Simulation summary

Task: estimate the r2SCAN result for BaPdIn4 in #63.
Answer: In 5p PDOS per atom integrated over occupied states 2.1 and occupied In 5p band center relative to the Fermi level -2.60 eV

Task: estimate the r²SCAN+U result for NaTlUCl6 in #163.
Answer: Tl 6s PDOS per atom integrated over occupied states 2.0, band center ε_6s − E_VBM of occupied Tl states -3.45 eV, Tl 6p PDOS per atom integrated over occupied states 0.6, U 6d PDOS per atom integrated over occupied states 2.1, U 5f PDOS per atom integrated over occupied states 2.7 and band center ε_5f − E_VBM of occupied U states -0.81 eV

Q: What does r2SCAN give for Y2Pd2O5 in #84?
A: The Y 4d PDOS per atom integrated over occupied states is 1.2, the band center ε_4d − E_VBM of occupied Y states is -3.77 eV, the Pd 4d PDOS per atom integrated over occupied states is 8.6, the band center ε_4d − E_VBM of occupied Pd states is -2.41 eV, the O 2p PDOS per atom integrated over occupied states is 4.9 and the band center ε_2p − E_VBM of occupied O states is -3.61 eV.

Task: estimate the r2SCAN result for La12Ag5In in #71.
Answer: La 5d PDOS per atom integrated over occupied states 2.2, occupied La 5d band center relative to the Fermi level -1.16 eV, La 4f PDOS per atom integrated over occupied states 0.1, occupied La 4f band center relative to the Fermi level -1.00 eV, Ag 4d PDOS per atom integrated over occupied states 9.7 and occupied Ag 4d band center relative to the Fermi level -5.23 eV

Task: estimate the r²SCAN+U+rVV10 result for FeGaCl6 in Cm.
Answer: Fe 3d PDOS per atom integrated over occupied states 5.8, band center ε_3d − E_VBM of occupied Fe states -5.26 eV, Ga 4s PDOS per atom integrated over occupied states 0.9, band center ε_4s − E_VBM of occupied Ga states -7.61 eV, Ga 4p PDOS per atom integrated over occupied states 1.5 and Cl 3p PDOS per atom integrated over occupied states 5.4

Task: estimate the r2SCAN result for Y4Ir3Cu in #123.
Answer: Y 4d PDOS per atom integrated over occupied states 2.1, occupied Y 4d band center relative to the Fermi level -2.76 eV, Ir 5d PDOS per atom integrated over occupied states 8.1, occupied Ir 5d band center relative to the Fermi level -2.59 eV, Cu 3d PDOS per atom integrated over occupied states 9.7 and occupied Cu 3d band center relative to the Fermi level -3.20 eV

Task: estimate the r2SCAN result for ScCmO4 in P4/mmm.
Answer: Sc 3d PDOS per atom integrated over occupied states 1.1, occupied Sc 3d band center relative to the Fermi level -3.12 eV, per-atom curium 6d orbital population (occupied states) 1.3, mean energy of the occupied curium 6d states measured from E_F -3.73 eV, per-atom curium 5f orbital population (occupied states) 6.8 and mean energy of the occupied curium 5f states measured from E_F -2.24 eV

Task: estimate the r2SCAN result for La2Au2Al in C2/m.
Answer: Al 3p PDOS per atom integrated over occupied states 2.3 and occupied Al 3p band center relative to the Fermi level -2.55 eV

Task: estimate the r²SCAN+rVV10 result for frolovite (Ca[B(OH)4]2).
Answer: H 1s PDOS per atom integrated over occupied states 0.4, band center ε_1s − E_VBM of occupied H states -6.03 eV, B 2p PDOS per atom integrated over occupied states 1.1, band center ε_2p − E_VBM of occupied B states -5.32 eV, O 2p PDOS per atom integrated over occupied states 5.0 and band center ε_2p − E_VBM of occupied O states -2.99 eV

Task: estimate the r2SCAN result for TbNi9In2 in #127.
Answer: Tb 5d PDOS per atom integrated over occupied states 2.4, occupied Tb 5d band center relative to the Fermi level -2.83 eV, Ni 3d PDOS per atom integrated over occupied states 8.8, occupied Ni 3d band center relative to the Fermi level -2.11 eV, In 5s PDOS per atom integrated over occupied states 1.2 and occupied In 5s band center relative to the Fermi level -6.80 eV

Q: What does r²SCAN+U give for Y4MgMn3O12 in #2?
A: The Y 4d PDOS per atom integrated over occupied states is 1.2, the band center ε_4d − E_VBM of occupied Y states is -4.35 eV, the Mn 3d PDOS per atom integrated over occupied states is 4.9, the band center ε_3d − E_VBM of occupied Mn states is -4.57 eV, the O 2p PDOS per atom integrated over occupied states is 5.0 and the band center ε_2p − E_VBM of occupied O states is -3.83 eV.

Q: What does r2SCAN give for Ti6Pd5Sn in #71?
A: The Sn 5p PDOS per atom integrated over occupied states is 3.2 and the occupied Sn 5p band center relative to the Fermi level is -3.46 eV.

Task: estimate the r2SCAN result for NbCr2B4 in #71.
Answer: Nb 4d PDOS per atom integrated over occupied states 4.1, occupied Nb 4d band center relative to the Fermi level -4.30 eV, Cr 3d PDOS per atom integrated over occupied states 5.0, occupied Cr 3d band center relative to the Fermi level -2.43 eV, B 2p PDOS per atom integrated over occupied states 2.5 and occupied B 2p band center relative to the Fermi level -5.13 eV

Q: What does r²SCAN+rVV10 give for SrSn4Se5 in #71?
A: The Sn 5s PDOS per atom integrated over occupied states is 1.9, the band center ε_5s − E_VBM of occupied Sn states is -6.35 eV, the Sn 5p PDOS per atom integrated over occupied states is 1.7, the Se 4p PDOS per atom integrated over occupied states is 4.7 and the band center ε_4p − E_VBM of occupied Se states is -3.33 eV.

Q: What does r2SCAN give for Pt5Zn4Al in #123?
A: The Pt 5d PDOS per atom integrated over occupied states is 9.2, the occupied Pt 5d band center relative to the Fermi level is -3.76 eV, the Zn 3d PDOS per atom integrated over occupied states is 10, the occupied Zn 3d band center relative to the Fermi level is -7.53 eV, the Al 3p PDOS per atom integrated over occupied states is 2.3 and the occupied Al 3p band center relative to the Fermi level is -5.38 eV.

Task: estimate the r2SCAN result for U3Co7B2 in #194.
Answer: B 2p PDOS per atom integrated over occupied states 2.5 and occupied B 2p band center relative to the Fermi level -4.48 eV

Q: What does r2SCAN give for SrMnSn in P4/nmm?
A: The Mn 3d PDOS per atom integrated over occupied states is 5.5, the band center ε_3d − E_VBM of occupied Mn states is -3.64 eV, the Sn 5s PDOS per atom integrated over occupied states is 1.6, the band center ε_5s − E_VBM of occupied Sn states is -7.44 eV, the Sn 5p PDOS per atom integrated over occupied states is 4.2 and the band center ε_5p − E_VBM of occupied Sn states is -2.00 eV.

Task: estimate the r²SCAN+U+rVV10 result for K3Na3CuBr8 in #12.
Answer: K 3p PDOS per atom integrated over occupied states 6.0, band center ε_3p − E_VBM of occupied K states -11.98 eV, Cu 3d PDOS per atom integrated over occupied states 9.4, band center ε_3d − E_VBM of occupied Cu states -3.22 eV, Br 4p PDOS per atom integrated over occupied states 5.7 and band center ε_4p − E_VBM of occupied Br states -1.19 eV

Task: estimate the r²SCAN+rVV10 result for C9H13Cl2N3O in P-1.
Answer: C 2p PDOS per atom integrated over occupied states 2.7, band center ε_2p − E_VBM of occupied C states -5.32 eV, H 1s PDOS per atom integrated over occupied states 0.5, band center ε_1s − E_VBM of occupied H states -6.83 eV, O 2p PDOS per atom integrated over occupied states 5.0 and band center ε_2p − E_VBM of occupied O states -4.89 eV

Task: estimate the r2SCAN result for SrPd2In2 in Pnma.
Answer: Pd 4d PDOS per atom integrated over occupied states 9.4, occupied Pd 4d band center relative to the Fermi level -2.97 eV, In 5s PDOS per atom integrated over occupied states 1.3, occupied In 5s band center relative to the Fermi level -5.59 eV, In 5p PDOS per atom integrated over occupied states 2.2 and occupied In 5p band center relative to the Fermi level -2.53 eV

Q: What does r2SCAN give for BaB2O3(OH)2 in #13?
A: The Ba 5p PDOS per atom integrated over occupied states is 5.9, the band center ε_5p − E_VBM of occupied Ba states is -10.85 eV, the H 1s PDOS per atom integrated over occupied states is 0.4, the band center ε_1s − E_VBM of occupied H states is -6.98 eV, the B 2p PDOS per atom integrated over occupied states is 1.1 and the band center ε_2p − E_VBM of occupied B states is -5.83 eV.

Q: What does r2SCAN give for Pd5Ag2Bi2 in #12?
A: The Bi 6p PDOS per atom integrated over occupied states is 3.1 and the occupied Bi 6p band center relative to the Fermi level is -3.75 eV.

Q: What does r2SCAN give for PdCu6Ag in #123?
A: The Pd 4d PDOS per atom integrated over occupied states is 9.5, the occupied Pd 4d band center relative to the Fermi level is -3.10 eV, the Cu 3d PDOS per atom integrated over occupied states is 9.8, the occupied Cu 3d band center relative to the Fermi level is -2.60 eV, the Ag 4d PDOS per atom integrated over occupied states is 9.8 and the occupied Ag 4d band center relative to the Fermi level is -5.41 eV.

Task: estimate the r2SCAN result for La3Ni2Ga4 in #12.
Answer: La 5d PDOS per atom integrated over occupied states 2.2, occupied La 5d band center relative to the Fermi level -2.24 eV, La 4f PDOS per atom integrated over occupied states 0.2, occupied La 4f band center relative to the Fermi level -1.23 eV, Ni 3d PDOS per atom integrated over occupied states 8.9 and occupied Ni 3d band center relative to the Fermi level -1.56 eV